Calculated properties

## MgMo3S4 [P-1]
DD-r2SCANH with spin-orbit coupling results
computed E_gap: 1.78 eV

## Tl4TeCl2 [I-42d]
HSE06 results
computed E_gap: 1.49 eV

## ZrSc₄N₄ [I4/m, #87]
r2SCAN results
computed E_gap: 0.00 eV

## GaSmTe₂ [R3̄m, #166]
HSE06 results
remark: 4f levels left out
computed E_gap: 0.15 eV

## Mg₄Te₃Se [Pm3̄m, #221]
HSE06 results
computed E_gap: 1.07 eV

## RbK3Os2O6 [P-3]
HSE06 results
computed E_gap: 3.22 eV

## Pd(IO3)2 [Pbca]
HSE06 results
computed E_gap: 2.85 eV

## Ni₂TmP₂ [I4/mmm, #139]
r2SCAN results
remark: 4f levels left out
computed E_gap: 0.00 eV